Calculated properties

crystal	space group	case	functional	remark	result
Ti5Si3	P63/mcm	Br trapped at a vacancy of Ti, the lowest of the inequivalent Ti sites, Br next to 5 Ti and 3 Si, including the vacancy's formation, Br taken from Br2 gas, removed Ti referred to the pure element	DFT (r2SCAN)	not checked against measurements	heat of solution without zero-point correction 2.27 eV; ZPE-corrected solution energy 2.30 eV
TiSi₂	Cmcm	Ar trapped at a vacancy of Si, the lowest of the inequivalent Si sites, Ar next to 4 Ti and 8 Si, including the vacancy's formation, Ar taken from Ar gas, removed Si referred to the pure element	PBEsol on rescaled r2SCAN geometries	not checked against measurements	heat of solution without zero-point correction 6.85 eV; energy of solution corrected for zero-point vibrations using r2SCAN frequencies 6.89 eV
MoP	P6̄m2	F trapped at a vacancy of Mo, F next to 2 Mo and 4 P, including the vacancy's formation, F taken from F2 gas, removed Mo referred to the pure element	RPBE on rescaled r2SCAN geometries	not checked against measurements	heat of solution without zero-point correction 1.38 eV; energy of solution corrected for zero-point vibrations using r2SCAN frequencies 1.41 eV
AlV₂C	P6₃/mmc	N trapped at a vacancy of Al, N next to 2 Al and 2 V, including the vacancy's formation, N taken from N2 gas, removed Al referred to the pure element	PBEsol on rescaled r2SCAN geometries	not checked against measurements	heat of solution without zero-point correction 1.88 eV; energy of solution corrected for zero-point vibrations using r2SCAN frequencies 1.90 eV
TaN	P-62m	Hf on Ta's site, the lowest of the inequivalent sites	DFT (r2SCAN)	not checked against measurements; may not be converged with the cell's size	solution energy of Hf relative to bulk Hf and bulk Ta -1.50 eV
IrSi	Pnma	Mn_{Si} center, rich limits set by the pure elements or spontaneous vacancies, ignoring other compounds	RPBE on r2SCAN geometries	not checked against measurements	defect formation energy of dissolved Mn, Ir-rich chemical potentials, bulk Mn reference 0.69 eV; defect formation energy of dissolved Mn, Si-rich chemical potentials, bulk Mn reference 2.02 eV
isolated Co atom dissolved in a-SiOₓ of composition x = 1.75	-	charge +1, Fermi level at mid-gap, mean over cells' lowest sites	DD-PBE0 on r2SCAN geometries	not checked against measurements; the glass is a bond-switching model	solution energy relative to a free cobalt atom -0.77 eV
RuSi	Pm3̄m	Rhᵢ center	PBEsol on r2SCAN geometries	not checked against measurements	E_sol(Rh) vs. bulk Rh 6.93 eV
Y atom inserted into amorphous Ta₅₀C₂₅N₂₅	-	relaxed from the largest voids, mean over sites	PBEsol on r2SCAN geometries	not checked against measurements; a learned potential made the glass; an estimate, as the glass settled further at some sites	solution energy with bulk yttrium as the reference state -0.81 eV
Ta	Im3̄m	Pᵢ center, most stable site, P next to 6 Ta, P taken from PH3 with release of H2	DFT (r2SCAN)	not checked against measurements	heat of solution without zero-point correction 0.13 eV; ZPE-corrected solution energy -0.03 eV
AlRh	Pm3̄m	substitutional vanadium on the Rh site	RPBE on r2SCAN geometries	not checked against measurements	solution energy of V relative to bulk V and bulk Rh 2.00 eV
MoSi₂	I4/mmm	B trapped at a vacancy of Mo, B next to 4 Si and 3 Mo, including the vacancy's formation, B taken from B2H6 with release of H2, removed Mo referred to the pure element	PBEsol on rescaled r2SCAN geometries	not checked against measurements; vacancy energies converge slowly with the cell's size in this crystal	heat of solution without zero-point correction 5.37 eV; energy of solution corrected for zero-point vibrations using r2SCAN frequencies 5.06 eV
NiSi	Pnma	Nbᵢ center	RPBE on r2SCAN geometries	not checked against measurements; it pushes an atom of Ni off its site	E_sol(Nb) vs. bulk Nb 2.18 eV
Re atom inserted into amorphous Ni₅₅W₄₅	-	relaxed from the largest voids, mean over sites	DFT (r2SCAN)	not checked against measurements; a learned potential made the glass	solution energy with bulk rhenium as the reference state 0.19 eV
ZrC	Fm3̄m	B trapped at a vacancy of C, B next to 6 Zr, including the vacancy's formation, B taken from α-rhombohedral B, removed C referred to the pure element	r2SCAN+rVV10 on rescaled r2SCAN geometries	not checked against measurements	heat of solution without zero-point correction 1.29 eV
AlNi₃	Pm3̄m	Nᵢ center, most stable site, N next to 6 Ni, N taken from NH3 with release of H2	RPBE on rescaled r2SCAN geometries	not checked against measurements; run without spin, though r2SCAN would give the crystal moments	heat of solution without zero-point correction 0.99 eV; energy of solution corrected for zero-point vibrations using r2SCAN frequencies 0.60 eV